{"compound": "Cr2Ti2NbN5", "space_group": "#107", "method": "PBEsol+DMFT", "remark": "not the ground state", "max. long-lived d moment (PM state) [μ_B]": 2.770, "instantaneous d-shell moment (maximum over sites) [μ_B]": 3.043}
{"compound": "YCrPt6", "space_group": "#123", "method": "PBEsol+DMFT", "max. long-lived d moment (PM state) [μ_B]": 3.766, "instantaneous d-shell moment (maximum over sites) [μ_B]": 3.958}
{"compound": "CV2", "space_group": "#164", "method": "PBEsol+DMFT", "max. long-lived d moment (PM state) [μ_B]": 0.104, "instantaneous d-shell moment (maximum over sites) [μ_B]": 1.770}
{"compound": "hP12-WB2", "space_group": "P63/mmc", "system": "Pd substituting for W, 25% Pd", "method": "PBEsol+DMFT", "max. long-lived d moment (PM state) [μ_B]": 0.012, "instantaneous d-shell moment (maximum over sites) [μ_B]": 0.860}
{"compound": "Y6Rh5Cu", "space_group": "#65", "method": "PBEsol+DMFT", "max. long-lived d moment (PM state) [μ_B]": 0.082, "instantaneous d-shell moment (maximum over sites) [μ_B]": 1.184, "mass enhancement factor": 1.063}
{"compound": "TiCu2Sb", "space_group": "#123", "method": "PBEsol+DMFT", "max. long-lived d moment (PM state) [μ_B]": 0.214, "instantaneous d-shell moment (maximum over sites) [μ_B]": 1.705}
{"compound": "WMo2CrN4 (11-20) surface", "space_group": "#187", "system": "4.2 Å film", "method": "PBEsol+DMFT", "max. long-lived d moment (PM state) [μ_B]": 1.036, "instantaneous d-shell moment (maximum over sites) [μ_B]": 2.141, "mass enhancement factor": 1.577}
{"compound": "Fe4Co2PtNi", "space_group": "#123", "method": "PBEsol+DMFT", "max. long-lived d moment (PM state) [μ_B]": 2.006, "instantaneous d-shell moment (maximum over sites) [μ_B]": 2.481}
{"compound": "Ti3Au5 (110) surface", "space_group": "#123", "system": "7.2 Å film", "method": "PBEsol+DMFT", "max. long-lived d moment (PM state) [μ_B]": 0.784, "instantaneous d-shell moment (maximum over sites) [μ_B]": 1.801, "mass enhancement factor": 1.648}
{"compound": "Cr5Mn", "system": "(100)-cut slab, about 13 Å thick ({100} on the underlying cubic axes)", "method": "PBEsol+DMFT", "max. long-lived d moment (PM state) [μ_B]": 2.042, "instantaneous d-shell moment (maximum over sites) [μ_B]": 2.888, "mass enhancement factor": 2.423}
{"compound": "CoCu8", "space_group": "#71", "method": "PBEsol+DMFT", "max. long-lived d moment (PM state) [μ_B]": 1.112, "instantaneous d-shell moment (maximum over sites) [μ_B]": 1.621, "mass enhancement factor": 2.539}
{"compound": "MnSe2O5 (001) surface", "space_group": "#15", "system": "7.6 Å film", "method": "PBEsol+DMFT", "max. long-lived d moment (PM state) [μ_B]": 4.861, "instantaneous d-shell moment (maximum over sites) [μ_B]": 4.875}